First-principles data

LDA predicts that monoclinic ZnInF5 in C2/c has a volume of 13 Å³/atom. r²SCAN-L gives cubic TaV3C4 in Pm-3m a density of states within about 0.2 eV of the Fermi energy of 0.572 states/eV per atom.